We ran HSE06-D3(BJ)//r²SCAN+rVV10 on the reaction O-H* + SiMe2(NMe2)2 → O-SiMe2(NMe2)* + HNMe2 (first ligand exchange) on amorphous SiO2 with 4.1 OH per nm² (1.45 nm² cell) (remark: r2SCAN+rVV10 missed its lab check on barriers; a higher saddle may lie on the way; one patch of a glass that a learned potential made; the saddle covers only a later part of the step) and found that its E$_{a}$ (relative to the path's starting point) is 0.67 eV and its saddle-point energy relative to the separated reactants is -0.68 eV.
When Mn on Si's site in 4H-SiC (space group P63mc) (4H polytype, quasi-cubic (k) Si site, charge +1, 2 unpaired electrons, no free-carrier scattering, 1e20 defects/cm³, averaged over directions) is calculated with HSE06 (partly with r²SCAN force constants) + T-matrix and Boltzmann transport (remark: the same calculation in r2SCAN missed its lab check on dopants that give free carriers; leaves out scattering by the defect's spin or reorientation; from a small supercell, whose images affect the defect strongly), the lattice thermal conductivity at 300 K with defect scattering from the mass difference only is 311 W/(m K).
When a substrate-free HfO$_{2}$ film 6 cation layers thick, cut parallel to the (110) plane of the tetragonal P42/nmc crystal (indexed on a 3.6 × 3.6 × 5.2 Å cell, with 2 HCl taken up on each face per 26 Å² cell) is calculated with r²SCAN+rVV10 (remark: not checked against measurements; it may have no barrier to the lower form; only metastable), the average Bader charge per cation in cation layer 1 from each surface, both sides averaged is 2.62 e, the average Bader charge per cation in cation layer 2 from each surface, both sides averaged is 2.68 e and the average Bader charge per cation in cation layer 3 from each surface, both sides averaged is 2.67 e.
We ran transition-state theory on r²SCAN+rVV10 on the reaction Hf-N + NH3 → Hf-NH2 + H-N of one molecule with one Hf-N bond in glassy Hf$_{2}$Si$_{2}$O$_{5}$N$_{2}$ (at one 2 Å bond picked as typical, with the attacked Hf bonded to 5 O and 1 N, and the leaving N to 2 Si and 1 Hf at angles of 100° and 139° to the bond) (remark: not checked against measurements; a learned potential made the glass; other bonds change too; includes the molecule's move from another atom, where it may react more easily; the attacked bond doesn't fully break; a higher saddle may lie on the way; no tunnelling or back reaction) and found that its log10(A/s⁻¹) at 25 °C (ZPE term included in A) is 14.8, its log10(A/s⁻¹) at 400 °C (ZPE term included in A) is 13.7 and its log10(A/s⁻¹) at 900 °C (ZPE term included in A) is 13.4.
We ran DFT-r2SCAN on Al2O3 (space group R-3c) (corundum-type structure, in tension along [0001], other stresses relaxed) (remark: on a k-mesh that may miss the band edges) and found that its theoretical band-gap energy at 0% tensile elongation is 7.19 eV, its theoretical band-gap energy at 1% tensile elongation is 7.13 eV, its theoretical band-gap energy at 2.5% tensile elongation is 6.96 eV, its theoretical band-gap energy at 5% tensile elongation is 6.61 eV, its theoretical band-gap energy at 7.5% tensile elongation is 6.20 eV and its theoretical band-gap energy at 10% tensile elongation is 5.75 eV.
We ran DFT-r2SCAN on H trapped at a vacancy of Rh in RhSi (space group Pnma) (H next to 1 Rh and 1 Si) and found that its H vibrational energy ħω (lowest of three modes, frozen host lattice) is 73 meV, its energy quantum of the second-highest of the three localised hydrogen vibrations with the host held fixed is 126 meV and its energy of the highest of the three local vibrational modes of H in a frozen host lattice is 195 meV.
When gaseous MoCpCl(CO)2 (name: dicarbonylchloro(cyclopentadienyl)molybdenum) is calculated with PBE0-D3(BJ)//ωB97X-D3(BJ) (remark: not checked against measurements; a ground state's spin is unsure), the vertical ionization energy is 7.43 eV, the adiabatic ionisation potential (AIP) is 7.11 eV, the electron affinity at the fixed neutral geometry is 1.89 eV and the EA_ad is 2.20 eV.
When the reaction [C3H7Cl2Si]* + MoO2Cl2 → Cl* + [C3H7Cl2Si]MoO2Cl* at a full inhibitor layer of trichloro(propyl)silane (bound by Si(nPr)Cl3 → SiC3H7Cl2* + Cl*; 1.7 per nm²) on bare TiN(100) (1.78 nm² cell, gas at 10 Pa) is calculated with transition-state theory on r²SCAN+rVV10 (remark: not checked against measurements; from a constrained structure, not a true saddle; the top lies beyond the product, and no barrier on the way was located; with estimated vibrations), the log10 of the prefactor of the reaction from the adsorbed state in s⁻¹ at 400 °C is 13.2.